DFT results

Calculations on In substituting for Zn (site 4 of 7) in CdZn7S8 (space group Pm) (1 in 14) with optB88-vdW (remark: doubtful: it includes the strain energy of another functional's geometry) yield a substitution energy of 1.76 eV.
With r²SCAN, we obtain for a substitutional Ru impurity at the In site in InNi3 (space group Pm-3m) (1-in-8 replacement) (remark: doubtful: it includes the strain energy of another functional's geometry) a substitution energy of 0.63 eV.
Calculations on Lu substituting for Ta in Ta2VO6 (space group P42/mnm) (1 in 8) with HSE (remark: not the ground state; doubtful: it includes the strain energy of another functional's geometry) yield a substitution energy of -1.42 eV.
Calculations on a substitutional Cr impurity at the Cu site in CuO (space group P42/mmc) (1-in-16 replacement) with GGA-PBEsol yield a substitution energy of -1.64 eV.
With r²SCAN+SOC, we obtain for a substitutional Br impurity at the Te site (site 3 of 3) in a sheet of Zr2HfSe3Te3 (1-in-9 replacement) (remark: doubtful: it includes the strain energy of another functional's geometry) a substitution energy of -0.89 eV.
Calculations on a substitutional Co impurity at the Ni site in Ni2Mg (space group Fd-3m) (1-in-16 replacement) with AM05 (remark: doubtful: it includes the strain energy of another functional's geometry) yield a substitution energy of 0.39 eV.
Calculations on a substitutional As impurity at the In site in phi-In2Ag (space group I4/mcm) (1-in-16 replacement) with LDA (remark: doubtful: it includes the strain energy of another functional's geometry) yield a substitution energy of 0.32 eV.
With HSE, we obtain for a substitutional Cr impurity at the W site in Ti2WSiC4 (space group P3m1) (1-in-4 replacement) a substitution energy of -0.66 eV.
With r²SCAN, we obtain for a substitutional In impurity at the Mg site in AlMgB4 (space group P6/mmm) (1-in-4 replacement) (remark: doubtful) a substitution energy of 2.61 eV.
Calculations on Au substituting for Pt in Ca3Pt2Ga4 (space group C2/m) (1 in 6) with vdW-DF3-opt2 (remark: doubtful: it includes the strain energy of another functional's geometry) yield a substitution energy of 0.55 eV.
With MACE-MPA-0+D3(BJ) (machine-learned potential), we obtain for a substitutional Bi impurity at the Hg site (next to 1 S and 3 Se) in Hg2Cd4S5Se (space group P3m1) (1-in-6 replacement) a substitution energy of 0.44 eV.
With r²SCAN, we obtain for V substituting for Cr (next to 5 Cr and 7 Ga) in Cr3Ga4 (space group C2/m) (1 in 18) (remark: doubtful: the reference from which the result counts may be unsound) a substitution energy of -0.86 eV.
With rVV10, we obtain for a substitutional As impurity at the Se site (site 2 of 5) in Sn2Zr2S3Se5 (space group P3m1) (1-in-20 replacement) a substitution energy of 1.86 eV.
With HSE, we obtain for a substitutional Bi impurity at the Al site (next to 5 Al and 6 Cu) in eta2-CuAl (1-in-15 replacement) a substitution energy of 1.78 eV.
With HSE, we obtain for a substitutional Bi impurity at the Ge site in ZnGeAs2 (space group P-4m2) (1-in-8 replacement) a substitution energy of 1.10 eV.
With GGA-PBEsol, we obtain for a substitutional Se impurity at the As site (site 1 of 2) in HfMgAs2 (space group R3m) (1-in-32 replacement) a substitution energy of -0.80 eV.